Computed values

[PBEsol ΔSCF on r²SCAN geometries] bixbyite In2O3 [Ia-3], Ag on the In site (AgIn), charge 0, on the In site with 6 O at 2.13 to 2.23 Å, atom: In with 6 O at 2.06 to 2.25 Å, 3.9 Å from the defect (remark: such values missed their lab check, which had only other elements): In 3d BE shift referenced to the same crystallographic site in the pristine host = -0.18 eV, In 3d XPS chemical shift vs. the mean of all indium sites in the defect-free crystal = -0.17 eV
[r²SCAN ΔSCF] amorphous In-Zn oxide (In:Zn = 1:1), In atom (with a share of the trapped electrons; neighbours O at 2.09, 2.15, 2.38 and 2.54 Å; nearest metal Zn at 2.61 Å; 3.06 Å from the defect) at interstitial H (charge -1; as a hydroxyl; nearest metals In at 2.7 Å, In at 2.7 Å, In at 2.9 Å, In at 3.1 Å and Zn at 3.1 Å) (remark: not checked against measurements; a learned potential made the glass; it may ionize in a larger cell; metals trap two of the electrons, and in HSE06 such forms are almost never as stable as charge +1; includes a lasting rearrangement of the glass; without the cell's charged background, about 0.2 eV higher per unit of positive charge): ΔBE(In 3d) relative to the In mean in the defect-free film = -0.39 eV
[r²SCAN ΔSCF] amorphous multicomponent oxide with In, Ga and Zn cations in a mole ratio of 4:2:3, In atom (with a share of the trapped electrons; neighbours O at 2.11, 2.13, 2.14, 2.22 and 2.39 Å; nearest metal In at 2.99 Å; 2.27 Å from the defect) at an O vacancy (charge 0; the missing O was bonded to 3 In and 1 Zn; nearest metals In at 1.9 Å, In at 2.2 Å, Zn at 2.3 Å, In at 2.3 Å and Zn at 3.2 Å) (remark: not checked against measurements; a learned potential made the glass; it may ionize in a larger cell): ΔBE(In 3d) relative to the In mean in the defect-free film = -0.29 eV
[HSE06 ΔSCF on r²SCAN geometries] indium gallium oxide (amorphous, 2 In per 1 Ga), In atom (with a share of the trapped electrons; neighbours O at 2.19, 2.25, 2.27, 2.31 and 2.34 Å; nearest metal In at 2.97 Å; 4.12 Å from the defect) at interstitial H (charge -1; as a hydroxyl; nearest metals In at 2.4 Å, In at 2.6 Å, In at 2.7 Å, In at 2.8 Å and Ga at 3.1 Å) (remark: not checked against measurements; a learned potential made the glass; metals trap two of the electrons, and in HSE06 such forms are almost never as stable as charge +1; without the cell's charged background, about 0.2 eV higher per unit of positive charge): ΔBE(In 3d) relative to the In mean in the defect-free film = -0.26 eV
[r²SCAN ΔSCF] indium zinc oxide (amorphous, 5 In per 1 Zn), In atom (neighbours O at 1.97, 2.00, 2.03 and 2.22 Å; nearest metal In at 3.00 Å; 2.42 Å from the defect) at an O vacancy (charge +2; the missing O was bonded to 1 In and 2 Zn; nearest metals In at 2.4 Å, Zn at 2.4 Å, Zn at 2.7 Å, In at 3.6 Å and In at 3.7 Å) (remark: not checked against measurements; a learned potential made the glass; without the cell's charged background, about 0.2 eV higher per unit of positive charge): ΔBE(In 3d) relative to the In mean in the defect-free film = 0.54 eV
[LAK ΔSCF on r²SCAN geometries] amorphous InGaZnO4 (cooled at 270 K/ps), In atom (with a share of the trapped electrons; neighbours O at 2.10, 2.20, 2.36 and 2.37 Å; nearest metal Ga at 2.64 Å; 2.53 Å from the defect) at interstitial H (charge -1; as a hydroxyl; nearest metals Zn at 2.4 Å, Zn at 2.4 Å, In at 2.5 Å, Ga at 2.6 Å and In at 2.6 Å) (remark: not checked against measurements; a learned potential made the glass; metals trap two of the electrons, and in HSE06 such forms are almost never as stable as charge +1; without the cell's charged background, about 0.2 eV higher per unit of positive charge): ΔBE(In 3d) relative to the In mean in the defect-free film = -0.20 eV
[HSE06 ΔSCF] Al2O3 film on a cation-terminated (001) In0.5Ga0.5As substrate, In atom (bonded to 3 As at 2.67 to 2.72 Å and 1 In at 3.08 Å; 2.2 Å from the defect's centre; 6.1 Å into the In0.5Ga0.5As from the interface) at an As vacancy (charge +1; 4.8 Å into the In0.5Ga0.5As from the interface) in a stack (remark: atoms' shifts narrowly missed their lab check; one small model of the interface; the alloy is an ordered stand-in): In 3d core-level shift (CLS) from the mean binding energy inside the In0.5Ga0.5As in the absence of the defect = 0.24 eV
[LAK ΔSCF on r²SCAN geometries] amorphous In-Ga-Zn oxide (In:Ga:Zn = 2:1:1), In atom (with a share of the trapped electrons; neighbours O at 2.11, 2.11, 2.35 and 2.43 Å; nearest metal Ga at 2.74 Å; 2.82 Å from the defect) at interstitial H (charge -1; as a hydroxyl; nearest metals In at 2.5 Å, In at 2.7 Å, Zn at 2.7 Å, In at 2.8 Å and Ga at 3.0 Å) (remark: not checked against measurements; a learned potential made the glass; metals trap two of the electrons, and in HSE06 such forms are almost never as stable as charge +1; includes a lasting rearrangement of the glass; without the cell's charged background, about 0.2 eV higher per unit of positive charge): ΔBE(In 3d) relative to the In mean in the defect-free film = 0.05 eV
[HSE06 ΔSCF on r²SCAN geometries] amorphous multicomponent oxide with In, Ga and Zn cations in a mole ratio of 1:2:1, In atom (with a share of the trapped electrons; neighbours O at 2.11, 2.19, 2.34 and 2.43 Å; H at 2.22 Å; nearest metal Ga at 2.60 Å; 2.13 Å from the defect) at an O vacancy holding one H (charge -1; as H on metal; the missing O was bonded to 1 In, 1 Ga and 1 Zn; nearest metals Ga at 1.7 Å, In at 2.1 Å, Zn at 2.5 Å, Ga at 2.9 Å and Ga at 3.1 Å) (remark: not checked against measurements; a learned potential made the glass; it may ionize in a larger cell; metals trap two of the electrons, and in HSE06 such forms are almost never as stable as charge +1; without the cell's charged background, about 0.2 eV higher per unit of positive charge): ΔBE(In 3d) relative to the In mean in the defect-free film = -0.69 eV
[r²SCAN ΔSCF] amorphous multicomponent oxide with In, Ga and Zn cations in a mole ratio of 1:3:2, In atom (with a share of the trapped electrons; neighbours O at 2.07, 2.20, 2.28 and 2.44 Å; nearest metal Ga at 2.57 Å; 2.84 Å from the defect) at interstitial H (charge -1; as a hydroxyl; nearest metals Ga at 2.4 Å, Ga at 2.5 Å, Zn at 2.6 Å, Zn at 2.7 Å and In at 2.8 Å) (remark: not checked against measurements; a learned potential made the glass; metals trap two of the electrons, and in HSE06 such forms are almost never as stable as charge +1; without the cell's charged background, about 0.2 eV higher per unit of positive charge): ΔBE(In 3d) relative to the In mean in the defect-free film = -0.22 eV
[LAK ΔSCF on r²SCAN geometries] indium gallium oxide (amorphous, 1 In per 1 Ga), In atom (with a share of the trapped electrons; neighbours O at 2.14, 2.17, 2.20 and 2.32 Å; nearest metal In at 3.04 Å; 5.16 Å from the defect) at interstitial H (charge -1; as a hydroxyl; nearest metals In at 2.4 Å, Ga at 2.5 Å, In at 2.5 Å, In at 2.7 Å and Ga at 3.0 Å) (remark: not checked against measurements; a learned potential made the glass; metals trap two of the electrons, and in HSE06 such forms are almost never as stable as charge +1; includes a lasting rearrangement of the glass; without the cell's charged background, about 0.2 eV higher per unit of positive charge): ΔBE(In 3d) relative to the In mean in the defect-free film = -0.59 eV
[HSE06 ΔSCF on r²SCAN geometries] indium gallium oxide (amorphous, 3 In per 1 Ga), In atom (neighbours O at 2.07, 2.14, 2.23, 2.25 and 2.30 Å; H at 1.77 Å; nearest metal In at 3.00 Å; 1.77 Å from the defect) at interstitial H (charge -1; as H on metal; nearest metals In at 1.8 Å, In at 2.2 Å, In at 2.5 Å, In at 3.0 Å and In at 3.1 Å) (remark: not checked against measurements; a learned potential made the glass; usually not the lowest form at this charge; without the cell's charged background, about 0.2 eV higher per unit of positive charge): ΔBE(In 3d) relative to the In mean in the defect-free film = -0.56 eV
[LAK ΔSCF on r²SCAN geometries] amorphous In-Ga-Zn oxide (In:Ga:Zn = 1:1:2), In atom (with a share of the trapped electrons; neighbours O at 2.20, 2.24, 2.27 and 2.33 Å; nearest metal Zn at 2.77 Å; 1.72 Å from the defect) at an O vacancy (charge 0; the missing O was bonded to 2 In and 2 Zn; nearest metals Zn at 1.7 Å, In at 1.7 Å, In at 2.3 Å, Zn at 3.0 Å and Ga at 3.5 Å) (remark: not checked against measurements; a learned potential made the glass; the structure isn't a minimum in HSE06): ΔBE(In 3d) relative to the In mean in the defect-free film = -0.12 eV
[LAK ΔSCF on r²SCAN geometries] indium gallium oxide (amorphous, 1 In per 5 Ga), In atom (neighbours O at 2.07, 2.12, 2.13, 2.14, 2.26 and 2.64 Å; nearest metal Ga at 3.03 Å; 2.43 Å from the defect) at interstitial H (charge +1; as a hydroxyl; nearest metals In at 2.4 Å, Ga at 2.5 Å, In at 2.6 Å, Ga at 3.0 Å and Ga at 3.4 Å) (remark: not checked against measurements; a learned potential made the glass; without the cell's charged background, about 0.2 eV higher per unit of positive charge): ΔBE(In 3d) relative to the In mean in the defect-free film = 0.01 eV
[LAK ΔSCF on r²SCAN geometries] amorphous multicomponent oxide with In, Ga and Zn cations in a mole ratio of 3:1:2, In atom (neighbours O at 2.06, 2.11, 2.15, 2.22 and 2.25 Å; nearest metal Zn at 3.21 Å), defect-free, quenched sample 5 (remark: not checked against measurements; a learned potential made the glass): ΔBE(In 3d) relative to the In mean in the defect-free film = 0.19 eV
[HSE06 ΔSCF on r²SCAN geometries] amorphous multicomponent oxide with In, Ga and Zn cations in a mole ratio of 4:1:1, In atom (with a share of the trapped electrons; neighbours O at 2.23, 2.31, 2.33, 2.33 and 2.41 Å; nearest metal In at 2.94 Å; 1.62 Å from the defect) at an O vacancy (charge 0; the missing O was bonded to 2 In and 1 Ga; nearest metals In at 1.6 Å, In at 1.8 Å, Ga at 2.8 Å, In at 3.2 Å and In at 3.9 Å) (remark: not checked against measurements; a learned potential made the glass; includes a lasting rearrangement of the glass): ΔBE(In 3d) relative to the In mean in the defect-free film = -0.04 eV
[HSE06 ΔSCF] non-crystalline Al2O3 layer over a non-crystalline In3GaZn2O8 underlayer, In atom (bonded to 5 O at 2.06 to 2.38 Å; 3.8 Å from the defect's centre; 5.0 Å into the amorphous In3GaZn2O8 from the interface) at an O vacancy with added 2 H (charge +4; 2.0 Å into the amorphous In3GaZn2O8 from the interface) in a stack (remark: atoms' shifts narrowly missed their lab check; one small model of the interface; includes a wider rearrangement of the stack; the passivant doesn't stay bonded at the defect): E_B(In 3d, with defect) − E_B(In 3d, same atom without defect) = 1.47 eV
[PBEsol ΔSCF on HSE06 geometries] non-crystalline HfO2 layer over a non-crystalline InGa3Zn2O8 underlayer, In atom (bonded to 5 O at 2.06 to 2.22 Å; 2.2 Å from the defect's centre; 1.0 Å into the amorphous InGa3Zn2O8 from the interface) at an O vacancy (charge +2; 2.5 Å into the amorphous InGa3Zn2O8 from the interface) in a stack (remark: atoms' shifts narrowly missed their lab check; one small model of the interface; includes a wider rearrangement of the stack): In 3d XPS peak shift toward higher binding energy from the average position inside the amorphous InGa3Zn2O8 before the defect is introduced = 0.45 eV, indium 3d chemical shift excluding final-state screening, referred to the average photoemission line inside the amorphous InGa3Zn2O8 film without the defect = 0.55 eV, core-hole screening part of the indium 3d XPS peak shift from the mean position inside the defect-free amorphous InGa3Zn2O8 layer = -0.10 eV
[PBEsol ΔSCF on r²SCAN geometries] InP, S on the P site (SP), charge +1, atom: In with 3 P at 2.54 Å and 1 S at 2.65 Å, 2.6 Å from the defect (remark: such values missed their lab check, which had only other elements; one k-point can split like atoms by about 0.3 eV): In 3d binding energy shift with respect to the pristine bulk = 0.52 eV
[HSE06 ΔSCF on r²SCAN geometries] amorphous multicomponent oxide with In, Ga and Zn cations in a mole ratio of 1:1:4, In atom (with a share of the trapped electrons; neighbours O at 2.10, 2.20, 2.30 and 2.42 Å; nearest metal Zn at 2.58 Å; 3.84 Å from the defect) at interstitial H (charge -1; as a hydroxyl; nearest metals Zn at 2.4 Å, Zn at 2.5 Å, Ga at 2.5 Å, Ga at 2.8 Å and In at 3.2 Å) (remark: not checked against measurements; a learned potential made the glass; it may ionize in a larger cell; metals trap two of the electrons, and in HSE06 such forms are almost never as stable as charge +1; includes a lasting rearrangement of the glass; without the cell's charged background, about 0.2 eV higher per unit of positive charge): ΔBE(In 3d) relative to the In mean in the defect-free film = -0.56 eV
[LAK ΔSCF on r²SCAN geometries] amorphous multicomponent oxide with In, Ga and Zn cations in a mole ratio of 10:1:1, In atom (neighbours O at 2.15, 2.16, 2.18, 2.22 and 2.61 Å; H at 1.90 Å; nearest metal In at 3.06 Å; 1.9 Å from the defect) at an O vacancy holding one H (charge +1; as H on metal; the missing O was bonded to 3 In; nearest metals In at 2.1 Å, In at 2.3 Å, In at 2.4 Å, In at 2.9 Å and Zn at 3.2 Å) (remark: not checked against measurements; a learned potential made the glass; without the cell's charged background, about 0.2 eV higher per unit of positive charge): ΔBE(In 3d) relative to the In mean in the defect-free film = 0.66 eV
[LAK ΔSCF on r²SCAN geometries] amorphous In-Ga-Zn oxide (In:Ga:Zn = 3:2:1), In atom (with a share of the trapped electrons; neighbours O at 2.23, 2.23, 2.24 and 2.38 Å; nearest metal In at 2.81 Å; 4.25 Å from the defect) at interstitial H (charge -1; as a hydroxyl; nearest metals Zn at 2.3 Å, Ga at 2.5 Å, In at 2.7 Å, In at 2.7 Å and In at 2.7 Å) (remark: not checked against measurements; a learned potential made the glass; it may ionize in a larger cell; metals trap two of the electrons, and in HSE06 such forms are almost never as stable as charge +1; includes a lasting rearrangement of the glass; without the cell's charged background, about 0.2 eV higher per unit of positive charge): ΔBE(In 3d) relative to the In mean in the defect-free film = -0.17 eV
[r²SCAN ΔSCF] amorphous multicomponent oxide with In, Ga and Zn cations in a mole ratio of 2:3:1, In atom (with a share of the trapped electrons; neighbours O at 2.12, 2.17, 2.33, 2.38 and 2.53 Å; nearest metal Zn at 2.70 Å; 2.52 Å from the defect) at interstitial H (charge -1; as a hydroxyl; nearest metals Ga at 2.3 Å, Ga at 2.4 Å, Ga at 2.5 Å, In at 2.5 Å and In at 2.8 Å) (remark: not checked against measurements; a learned potential made the glass; it may ionize in a larger cell; metals trap two of the electrons, and in HSE06 such forms are almost never as stable as charge +1; without the cell's charged background, about 0.2 eV higher per unit of positive charge): ΔBE(In 3d) relative to the In mean in the defect-free film = -1.16 eV
[PBEsol ΔSCF on r²SCAN geometries] wurtzite ZnO [P63mc], Cu on Zn's site next to In on Zn's site, charge 0, atom: In with 4 O at 2.03 to 2.12 Å, part of the defect (remark: such values missed their lab check, which had only other elements): In 3d core-level shift with respect to In_Zn in the +1 charge state = -0.61 eV
[PBEsol ΔSCF on HSE06 geometries] non-crystalline Al2O3 layer over a non-crystalline InGaZnO4 underlayer, In atom (bonded to 5 O at 2.14 to 2.22 Å; 0.6 Å into the amorphous Al2O3 from the interface) in a stack (remark: atoms' shifts narrowly missed their lab check; one small model of the interface; the band offset between the layers probably has the wrong sign): In 3d CLS vs. mean BE inside a-InGaZnO4 = 0.14 eV, ΔE_B(In 3d, initial state) relative to the amorphous InGaZnO4 interior mean = -0.05 eV, final-state contribution to the In 3d core-level shift relative to the mean line inside the amorphous InGaZnO4 = 0.19 eV
[PBEsol ΔSCF on HSE06 geometries] HfO2 on In-terminated InP(001), In atom (bonded to 4 P at 2.54 to 2.55 Å; 6.5 Å into the InP from the interface) in a stack (remark: atoms' shifts narrowly missed their lab check; one small model of the interface): core-level shift (CLS) of In 3d from its mean binding energy at interior sites of the InP = 0.00 eV, initial-state contribution to the In 3d core-level shift relative to the mean line inside the InP = 0.00 eV, final-state contribution to the In 3d core-level shift relative to the mean line inside the InP = 0.00 eV
[r²SCAN ΔSCF] amorphous multicomponent oxide with In, Ga and Zn cations in a mole ratio of 5:1:6, In atom (neighbours O at 2.02, 2.05, 2.13 and 2.13 Å; nearest metal Zn at 3.04 Å; 2.29 Å from the defect) at an O vacancy (charge +2; the missing O was bonded to 1 In, 1 Ga and 2 Zn; nearest metals Zn at 2.0 Å, Ga at 2.1 Å, In at 2.3 Å, Zn at 2.8 Å and Zn at 3.0 Å) (remark: not checked against measurements; a learned potential made the glass; without the cell's charged background, about 0.2 eV higher per unit of positive charge): ΔBE(In 3d) relative to the In mean in the defect-free film = 0.46 eV
[HSE06 ΔSCF on r²SCAN geometries] amorphous In-Ga-Zn oxide (In:Ga:Zn = 2:1:3), In atom (neighbours O at 2.10, 2.12, 2.16, 2.26 and 2.31 Å; nearest metal Ga at 3.10 Å; 2.56 Å from the defect) at interstitial H (charge +1; as a hydroxyl; nearest metals Ga at 2.4 Å, In at 2.6 Å, In at 2.7 Å, In at 2.8 Å and In at 3.1 Å) (remark: not checked against measurements; a learned potential made the glass; without the cell's charged background, about 0.2 eV higher per unit of positive charge): ΔBE(In 3d) relative to the In mean in the defect-free film = 0.61 eV
[r²SCAN ΔSCF] amorphous In-Zn oxide (In:Zn = 2:1), In atom (with a share of the trapped electrons; neighbours O at 2.12, 2.24, 2.31 and 2.32 Å; nearest metal In at 3.04 Å; 1.41 Å from the defect) at an O vacancy (charge 0; the missing O was bonded to 3 In; nearest metals In at 1.4 Å, In at 2.1 Å, In at 2.4 Å, In at 3.3 Å and In at 3.3 Å) (remark: not checked against measurements; a learned potential made the glass): ΔBE(In 3d) relative to the In mean in the defect-free film = -0.04 eV